GGA-PBEsol predicts that monoclinic Al3GaSiO8 (Cm) has a static dielectric constant κ of 9.4. GGA-PBEsol gives tetragonal AgAlSiTe4 (I-4) a static dielectric constant κ of 12.6. GGA-PBEsol predicts that Co4P4Se3S (R3) (remark: doubtful) has a static dielectric constant κ of 29.9. GGA-PBEsol predicts that tetragonal AgTlTe (P4/nmm) (remark: doubtful) has a static dielectric constant κ of 31.5. GGA-PBEsol predicts that orthorhombic K2MgTe2 (Ibam) has a static dielectric constant κ of 8.4. r2SCAN+D3(BJ)-ATM gives trigonal Rb2AgRhH6 (P-3m1) ((0001) biaxial strain, ε = -3%) a static dielectric constant κ of 7.7. GGA-PBEsol predicts that trigonal In2GaAl3P6 (P3m1) (remark: doubtful) has a static dielectric constant κ of 11.8. r2SCAN+D3(BJ)-ATM gives cubic Cd2Ta2O7 (Fd-3m) a static dielectric constant κ of 107.0. GGA-PBEsol predicts that rhombohedral AlBiSbInO6 (R3) (at a pressure of 2 GPa) has a static dielectric constant κ of 32.1. GGA-PBEsol gives ScPdAs (F-43m) (remark: doubtful) a static dielectric constant κ of 21.6. r²SCAN gives rhombohedral MgZnTiSnO6 (R3) a static dielectric constant κ of 17.1. GGA-PBEsol gives LiBSe2 (I-42d) (at 4.5 GPa) a static dielectric constant κ of 8.4. r²SCAN predicts that Zn5S2Se3 (Imm2) (+1.2% uniaxial strain along [010]) has a static dielectric constant κ of 9.2. GGA-PBEsol predicts that CdHgZn3S5 (R3m) (remark: doubtful) has a static dielectric constant κ of 11.3. r2SCAN+D3(BJ)-ATM predicts that Cs2SeS2 (Cmc21) has a static dielectric constant κ of 7.3. GGA-PBEsol predicts that orthorhombic NH4Br (Imm2) (remark: doubtful: two programs disagree under PBEsol) has a static dielectric constant κ of 6.7. In experiments on NH4Br (solid, Pm-3m), the static permittivity is 7.1 (293 K, at 1 MHz).